Calculated properties

Calculations on a (010)-oriented surface of In2GaSb3 (Imm2) (20.7 Å film) with PBE yield a surface energy of 0.38 J/m2.